DFT results

Ti₂SiAs₃ [P4̄m2, No. 115] was studied in HSE06, where its mean density of states in a window of roughly ±0.4 eV centred on E_F equals 0.258 states/eV per atom. The (101̄0) surface of ThPtIn [P6̄2m, No. 189] (6.5 Å film) was studied in HSE06, where its theoretical bandgap equals 0.00 eV. Within r2SCAN, the point defect Hg_Cd (site 1 of 6) in Cd₈S₅SeTe₂ [Pmm2, No. 25] (1 in 16) is found to have a lattice constant a of 4.321 Å, a unit cell dimension b of 8.647 Å, a c-axis lattice parameter of 12.03 Å, an avg. dopant–NN distance (4 neighbors) of 2.709 Å and a volumetric strain based on volume per atom of 0.134 %. The point defect V_Sb× in elpasolite Cs₂NaSbCl₆ (40-atom cell, from the pure elements) was studied in SevenNet-0 (machine-learned potential), where its ΔE_f equals 3.55 eV. Ti₅VPd₃ [Fmm2, No. 42] was studied in HSE06, where its mean density of states in a window of roughly ±0.4 eV centred on E_F equals 0.567 states/eV per atom. The point defect Cd_Mg (next to 4 Ir, 4 Mg and 3 Si) in Mg₃Ir₂ZnSi₂ [P3m1, No. 156] (1 in 12) was studied in HSE06 (remark: doubtful: it includes the strain energy of another functional's geometry), where its substitutional energy equals 0.60 eV. The point defect Pt_Ag (13-fold site) in BaMg₂Ag₄Zn [R3̄m, No. 166] (1 in 16) was studied in r2SCAN, where its mean density of states in a window of roughly ±0.4 eV centred on E_F equals 0.402 states/eV per atom. Within HSE06, the (101) surface of TaMn5Al4 [P4/mmm] (11.7 Å film) is found to have a mean density of states in a window of roughly ±0.2 eV centred on E_F of 0.298 states/eV per atom, a near-E_F spin polarization of -2.68 % and a maximum atom-resolved spin moment of 4.233 Bohr magnetons. Within PBEsol, TaTiNb₂Zn₁₂ [I4/mmm, No. 139] is found to have a volume of 14.5 Å^3/atom. La₃CrAlS₇ [P6₃, No. 173] was studied in PBEsol+DMFT, where its maximum long-time d-shell magnetic moment in the paramagnetic phase equals 3.800 Bohr magnetons and its largest instantaneous d-electron local moment equals 3.938 Bohr magnetons. Within HSE06, W₂NiB₂ [Immm, No. 71] is found to have a theoretical bandgap of 0.00 eV. Within PBEsol, Y substituting for La (next to 8 Co, 6 Ge, 4 La and 4 P) in La2Co4Ge3P [P4mm] (1 in 6) is found to have a mean density of states in a window of roughly ±0.4 eV centred on E_F of 0.759 states/eV per atom, a near-E_F spin polarization of 8.80 %, a net spin magnetization integrated over the cell of 3.507 Bohr magnetons and a maximum atom-resolved spin moment of 0.565 Bohr magnetons. La₂Co₃RhPt₆ [C2/m, No. 12] was studied in SevenNet-0 (machine-learned potential) (remark: not the ground state), where its ΔE_f equals -0.54 eV per atom. Ti₆Rh₇Al₁₆ [Fm3̄m, No. 225] was studied in LAK (remark: doubtful: it includes the strain energy of another functional's geometry), where its ΔE_f equals -0.78 eV per atom. Within HSE06, Sr₂Ag [C2/m, No. 12] is found to have a mean density of states in a window of roughly ±0.2 eV centred on E_F of 0.632 states/eV per atom. Within SevenNet-0 (machine-learned potential), the point defect Ir_Pt (4-fold site) in Ca₂Pt₃PdAl₄ [P4̄m2, No. 115] (1 in 12) (remark: doubtful: it relaxed to a cell whose proportions differ from the given one's by over 8%) is found to have a substitutional energy of 0.66 eV. The point defect Sn_Pd in CsCl-type PdAl (1 in 16) was studied in HISS, where its mean density of states in a window of roughly ±0.4 eV centred on E_F equals 0.221 states/eV per atom. The point defect Ta_Ru× (next to 8 Ru and 4 Ti) in TiTaRu₆ [P4/mmm, No. 123] (32-atom cell) was studied in PBEsol, where its mean density of states in a window of roughly ±0.4 eV centred on E_F equals 1.062 states/eV per atom. Within HSE06, the point defect Al_Pt (next to 8 Pt and 4 Zn) in Pt₅Pd₂Zn [I4/mmm, No. 139] (1 in 25) is found to have a mean density of states in a window of roughly ±0.4 eV centred on E_F of 0.616 states/eV per atom. The (100) surface of LaPd₂Sn₂ [C2/m, No. 12] (8.4 Å film) was studied in r2SCAN+SOC (remark: doubtful: it includes the strain energy of another functional's geometry), where its surface formation energy equals 1.11 J m-2. The point defect V_As× (site 1 of 3) in Ga₉NAs₈ [P31m, No. 157] (36-atom cell) was studied in HSE06, where its theoretical widest gap in the density of states around E_F equals 0.312 eV. The (101̄1) surface of Mg₃Au₂Ag₂ [R3̄m, No. 166] (11.7 Å film) was studied in r2SCAN+SOC, where its work function Φ equals 3.71 eV. Within HSE06, Lu3TeSe2H3 [R32] is found to have a theoretical bandgap of 2.13 eV. Within HSE06, a (0001) film of MgGa2 (about 10 Å thick, with In for the outermost Ga) (remark: doubtful) is found to have a mean density of states in a window of roughly ±0.2 eV centred on E_F of 0.386 states/eV per atom. A 2D slab of ZrPtSSe₃ [Pm, No. 6] (3 layers) was studied in rVV10, where its cleavage energy E_cl equals 0.48 J m-2. Within HSE12, a vanadium dopant on a Ta site in TaIrSi [Pnma, No. 62] (1 in 8) is found to have a mean density of states in a window of roughly ±0.4 eV centred on E_F of 0.153 states/eV per atom. Within OFR2, rhenium trioxide [P6/mmm, No. 191] is found to have a mean density of states in a window of roughly ±0.2 eV centred on E_F of 0.199 states/eV per atom and a mean Fermi speed of 7.348 10⁵ m/s. Within HSE06, the (112̄0) surface of BaMgPdAl [R3m, No. 160] (8.9 Å film) is found to have a work function Φ of 2.89 eV. The point defect Nb_Zr (site 1 of 2) in HfZr₃O₈ [C222, No. 21] (1 in 12) was studied in LDA (remark: doubtful: the moment doesn't fit the electron count, so bands are partly filled on this k-mesh), where its net spin magnetization integrated over the cell equals 0.776 Bohr magnetons and its maximum atom-resolved spin moment equals 0.483 Bohr magnetons. Within r2SCAN, BaCaZnNSb [P2₁/m, No. 11] is found to have a volume of 25.3 Å^3/atom. The point defect Sc_Zr in ZrFe₂ [I4₁/amd, No. 141] (under -1.5% of biaxial strain in the (001) plane, 1 in 8) was studied in PBEsol, where its substitutional energy equals -0.05 eV. The (110) surface of MgSc₂Ir [Fm3̄m, No. 225] (11.7 Å film) was studied in HSE06, where its work function Φ equals 4.03 eV.